Computed values

Calculations on a freestanding sheet of HfS2 (180°-twisted bilayer, S-on-Hf stacking) with HSE06@PBE yield an electron affinity of 4.84 eV.
Calculations on NiAs-type NiBi with r2SCAN meta-GGA yield an atomic volume of 19.2 Å³/atom.
With DFT (PBE), we obtain for Ti2SiPb in Pmmm (remark: doubtful: the cell's symmetry or starting geometry may have kept it from a lower structure) a mean density of states in a window of roughly ±0.4 eV centred on EF of 0.753 states/eV per atom.
Calculations on ScInAlN3 in #107 with DFT (PBE) (remark: doubtful: it includes the strain energy of another functional's geometry) yield a formation energy per atom of -0.78 eV atom⁻¹.
Calculations on half-Heusler TiPtGe with MACE-MPA-0 (machine-learned potential) yield an atomic volume of 18.0 Å³/atom.
Calculations on BaLaAl2Si2 in #183 (1/1 SL) with DFT (PBEsol) yield a theoretical density of 4.243 g/cc, an avg. NN distance rNN of 2.789 angstrom, a lattice parameter a of 4.347 angstrom, a c of 9.239 angstrom, a mean interatomic distance between silicon and its 3 nearest neighbouring atoms of 2.510 angstrom and a mean interatomic distance between aluminum and its 3 nearest neighbouring atoms of 2.510 angstrom.
Calculations on Co2PdPtNi2 in #156 (1/1 SL) with DFT-LDA yield a mean density of states in a window of roughly ±0.4 eV centred on EF of 1.271 states/eV per atom, a spin polarization ratio near the Fermi energy of -59.68 % and a maximum atom-resolved spin moment of 1.762 μ_B.
Calculations on a freestanding sheet of ScBiSe2Te with r2SCAN meta-GGA (remark: doubtful) yield an E_vac − E_VBM of 6.55 eV.
Calculations on ordered Sc0.5Al0.5BN2 in #156 (2/2 SL) with DFT (PBE) yield a computed band gap of 1.63 eV.
Calculations on CdHgZn2Te4 in P3m1 (1 + 1 superlattice) with DFT (PBEsol) yield an atomic volume of 31.1 Å³/atom.
Calculations on a sheet of GeSb2Te4 with HSE06 hybrid DFT yield a computed Eg^dir of 0.738 eV.
With optB88-vdW, we obtain for a freestanding sheet of ordered In0.5Ga0.5O (remark: doubtful) an electron affinity of 6.84 eV.
Calculations on a sheet of PtNiSe2 (two layers, turned 180°, Se over Pt) with optB88-vdW yield a mean density of states in a window of roughly ±0.2 eV centred on EF of 0.616 states/eV per atom.
Calculations on a freestanding sheet of BiSbTe3 with HSEsol yield a computed band gap of 1.18 eV.
With r2SCAN meta-GGA, we obtain for a freestanding sheet of InTe (180°-twisted bilayer, Te-on-In stacking) an electron affinity of 4.02 eV.
Calculations on HfVCN in #123 with DFT (PBEsol) (remark: doubtful) yield a theoretical density of 10.16 g/cc, an avg. NN distance rNN of 2.141 angstrom, a lattice parameter a of 3.123 angstrom, a c of 4.283 angstrom and a mean interatomic distance between hafnium and its 6 nearest neighbouring atoms of 2.186 angstrom.
Calculations on AgCu2Sn in #25 with DFT-LDA (remark: doubtful: it includes the strain energy of another functional's geometry) yield a formation energy per atom of 0.04 eV atom⁻¹.
Calculations on In4P2SbAs in Pmm2 (1 + 1 superlattice) with PET-MAD-S 1.6 (machine-learned potential) yield a Debye temperature ΘD from the average sound velocity of 241.4 K.
Calculations on InGaAl2AsP2Sb in Pm (1 + 1 superlattice) with HSE06 hybrid DFT yield a computed band gap of 0.67 eV.
Calculations on ordered Al0.5Ga0.5Sb0.25As0.75 in #156 (2/2 SL) with PET-MAD-S 1.6 (machine-learned potential) yield a bulk modulus B0 of 63 GPa.
With DFT (PBEsol), we obtain for HfNbCN in #160 (2/2 SL) a mean density of states in a window of roughly ±0.4 eV centred on EF of 0.311 states/eV per atom.
Calculations on Cu2InGaO4 in P-6m2 (2 + 2 superlattice) with MACE-MPA-0 (machine-learned potential) yield a bulk modulus B0 of 129 GPa.
Calculations on calcite-type CdCO3 with r²SCAN+D3(BJ) yield a computed band gap of 3.47 eV.
Calculations on PdPtNi2Zn4 in #47 (2/2 SL) with DFT (PBEsol) yield an atomic volume of 12.7 Å³/atom.